First-principles data

formula, symmetry, case, method, remark, result
ZrC, "Fm-3m, cubic", "vacancy-mediated scandium diffusion, on Zr's site, paired with a vacancy of Zr, rich limits set by the pure elements or spontaneous vacancies, ignoring other compounds", optB86b-vdW on r2SCAN geometries, the same calculation in r2SCAN missed its lab check; a lower path may be missing; diffusion in real samples may be far faster, "Ea for diffusion, equilibrium cv, Zr-rich 12.18 eV; Ea for diffusion, equilibrium cv, C-rich 10.99 eV"
a-GaZnO (Ga:Zn = 1:2), -, "O atom (of a hydroxyl; neighbours Ga at 1.90 Å (which has 4 O), Ga at 2.24 Å (5 O), Zn at 2.28 Å (4 O); H at 0.979 Å; 0.98 Å from the defect) at interstitial H (charge +1; as a hydroxyl; nearest metals Ga at 2.4 Å, Zn at 2.5 Å, Zn at 2.5 Å, Zn at 2.7 Å and Zn at 2.7 Å), 1 eV broadening, energy scale calibrated to ZnO's measured peak", LAK with a full core hole on r2SCAN geometries, not checked against measurements; a learned potential made the glass; includes a lasting rearrangement of the glass, σ_peak of the O K-edge absorption (single peak) 1.56 Mb
diamond cubic Si, Fd-3m, "Cd on Si's site, net spin 2 μB at charge 0 and 1 μB at charge -1", r²SCAN, the spin is unsure; such values missed their lab check, free-to-bound emission linewidth at 0 K (hole capture in charge state -1) 0.07 eV
gas-phase insertion Ru(CH3)Cp(CO)2 + SiF2 → Ru(SiF2CH3)Cp(CO)2, -, -, PW6B95-D3(BJ)//ωB97X-D3(BJ), the same calculation in ωB97M-V missed its lab check on activation energies; one step's saddle wasn't found in DFT, enthalpy change at 298 K from the separated reactants to the singlet activated complex of step 1 of 2 67.7 kJ mol⁻¹
"an NbOI2-type monolayer of NbOFCl (F above, Cl below)", -, relaxed from a polar start, PBEsol, not checked against measurements; another form is lower than the polar one, E_VBM − E_vac (top side) -6.340 eV; conduction band minimum relative to the top vacuum level -5.931 eV
baddeleyite (ZrO2), -, "complex formed by oxygen-site nitrogen and oxygen-site nitrogen, charge +3, spin 1/2, on the O site with 3 Zr at a mean 2.09 Å and the O site with 3 Zr at a mean 2.09 Å, about C1 symmetry, nucleus: N with 1 N at 1.18 Å and 3 Zr at 2.36 to 2.86 Å, part of the defect and with the most spin, mean of 2 alike", r2SCAN on HSE06 geometries, in a test radical the isotropic part was over 25% off the all-electron value, isotropic hyperfine parameter A_iso of ¹⁴N 13.8 MHz; ¹⁴N anisotropic hyperfine constant b (A∥ = a + 2b) 20.9 MHz
TiBr4* + H* → TiBr3* + HBr* on Si-terminated C54-TiSi2(111) at a precoverage of 17.6 H/nm², -, 1.36 nm² cell, r2SCAN+rVV10//rev-vdW-DF2, "the same calculation in rev-vdW-DF2 missed its lab check on clean surfaces' barriers; the layer has a lower arrangement that the search missed; the barrier may be too high, as the path starts above the reactants' lowest state; the surface itself rearranges; the layer rearranges into a higher form than its reference, and a lower one may exist; the search may have missed a lower arrangement of the layer; may include a further rebuilding of the surface; the path's real top is probably higher; only an estimate, as no saddle converged; it binds differently on the clean surface", "transition-state energy relative to that on the clean surface, both referenced to the gas phase 1.63 eV"
α-cristobalite SiO2(101) at 4.9 NH2/nm², -, "etch step (*O)2SiF2 + HF(g) + NH3(g) → (*O)SiF3 + *OH + NH3(g) (HF breaking the Si-O back bond, with NH3 as the proton's relay; once the site has reacted with 1 HF), 1.63 nm² cell", r2SCAN+rVV10, "the saddle covers only part of the step; the surface is metastable, as it has a lower form", "calculated band gap of the thin slab at the transition state, including surface states 5.35 eV"